First-principles data

Crystal  Symmetry  System  experiment  Theory  Remark  Result
LaCuAuGe2  I-4m2, tetragonal  -  -  WC  doubtful: it includes the strain energy of another functional's geometry  heat of formation -0.62 eV per atom
HfMn2AsP  P4/mmm, tetragonal  1/1 SL  -  revTPSS  doubtful: it includes the strain energy of another functional's geometry  heat of formation -0.59 eV per atom
zinc gallium selenide  P-42m, tetragonal  -  -  HSE06  -  average volume per atom 24.2 Å³/atom
BaSrZr2As4  P-3m1, trigonal  2/2 SL  -  PBEsol  -  average volume per atom 24.9 Å³/atom
LaAu4In  F-43m, cubic  -  -  PBEsol  -  bulk modulus B0 117 GPa
SnAsSe3  -  2D form, bilayer, 180° twist, Se above subsurface Se  -  rev-vdW-DF2  -  work function 5.32 eV
Ta4W2TiAl  P4/mmm, tetragonal  2/2 SL  -  r2SCAN  -  density ρ 14.24 g/cm³; mean NN distance 2.791 Å; cell parameter a 3.290 Å; unit cell dimension c 25.13 Å; average bond length from Al to its 14 closest atoms 2.973 Å; average bond length from Ti to its 14 closest atoms 3.044 Å
InSb2Se  -  2D form, parallel bilayer, Sb-on-In stacking  -  mBEEF  -  density of electronic states g(E) within roughly 0.2 eV on either side of the Fermi level 0.392 states/eV per atom
GeO2  I41/amd  -  GeO2 (phase not stated): static permittivity = 7.44 (in the basal plane, 298 K, infrared)  PBEsol  -  εs 11.7
Sr2La2CoRh  C2/m, monoclinic  2/2 SL  -  BEEF-vdW  -  density of electronic states g(E) within roughly 0.4 eV on either side of the Fermi level 1.033 states/eV per atom
Ba3STe2  P-3m1, trigonal  -  -  LDA  doubtful: it includes the strain energy of another functional's geometry  heat of formation -1.90 eV per atom
ordered Mg0.5Cd0.5Te  P4/mmm, tetragonal  1/1 SL  -  LDA  -  R at 589 nm 40.01 %; refractive index at a wavelength of 589 nm 4.334; k (589 nm) 0.668; refractive index at a wavelength of 193 nm 1.258; k (193 nm) 2.408
V4MnCrAl2  P-4m2, tetragonal  1/1 SL  -  r2SCAN  -  density ρ 5.911 g/cm³; mean NN distance 2.395 Å; cell parameter a 4.655 Å; unit cell dimension c 4.727 Å; average bond length from Mn to its 14 closest atoms 2.714 Å; average bond length from Cr to its 14 closest atoms 2.714 Å
NbPd  P4/nmm, tetragonal  -  -  PET-MAD-S 1.6 (machine-learned potential)  -  C44 70.42 GPa; highest Gamma-point phonon wavenumber of the calculated cell 229.4 cm⁻¹; Poisson's ratio (Hill) 0.413
Sc4Ag2MgCu  Amm2, orthorhombic  1/1 SL  -  rMS-RPBEl  -  computed energy gap 0.00 eV
magnesium zirconate  R3c, rhombohedral  -  -  r2SCAN  doubtful  directionally averaged hole effective mass (harmonic mean) 2.939 m0
PdAu  P-3m1, trigonal  3/3 SL  -  PET-OMat-S (machine-learned potential)  -  average volume per atom 16.7 Å³/atom
rocksalt zinc(II) sulfide  -  -  -  PBEsol+SOC  -  density of electronic states g(E) within roughly 0.4 eV on either side of the Fermi level 0.286 states/eV per atom
LiCuSiS3  P1  2 + 2 superlattice  -  PBEsol  -  electron band mass 0.30 m0
Pd3Pt3Cu4  P2/m, monoclinic  1/1 SL  -  HSE06  -  computed energy gap 0.00 eV
ZrVPt4Ga2  P-6m2  1 + 1 superlattice  -  HSE06  doubtful: it includes the strain energy of another functional's geometry  heat of formation -0.87 eV per atom
BaGe2  P-3m1  -  -  LDA  doubtful: it includes the strain energy of another functional's geometry  heat of formation -0.58 eV per atom
Rb2K2AgAuP2  C2  1 + 1 superlattice  -  PBEsol  -  heat of formation -0.39 eV per atom
Mn2Co2Pt2AlGa  P-4m2  1 + 1 superlattice  -  mBEEF  -  density of electronic states g(E) within roughly 0.4 eV on either side of the Fermi level 0.278 states/eV per atom; spin polarization P close to the Fermi level 42.18 %; max. atomic spin moment ms 3.660 μ_B
PdPtB  P2/m  2 + 2 superlattice  -  r2SCAN  -  density ρ 13.37 g/cm³; mean NN distance 2.115 Å; cell parameter a 5.420 Å; b-axis length 3.207 Å; unit cell dimension c 8.926 Å; lattice parameter β (conventional cell) 90.02 deg
Ba4AgAuO4F2  C2/m, monoclinic  -  -  PBEsol  -  average volume per atom 22.0 Å³/atom
Lu3AlO  Pm-3m  -  -  MS2  -  density of electronic states g(E) within roughly 0.4 eV on either side of the Fermi level 0.625 states/eV per atom
tetragonal CrB  I41/amd  -  -  optB88-vdW  -  density of electronic states g(E) within roughly 0.4 eV on either side of the Fermi level 0.636 states/eV per atom
ZnHfO3  R3c, rhombohedral  -  -  r2SCAN  -  heat of formation -2.96 eV per atom
LiNbRuPb  F-43m, cubic  -  -  PBEsol  -  electron band mass 0.41 m0
zinc metastannate  -  2D form, parallel bilayer, O-on-Zn stacking  -  r2SCAN+rVV10  -  work function 5.35 eV
SrAgBi  P63mc, hexagonal  -  -  HSE06  -  heat of formation -0.72 eV per atom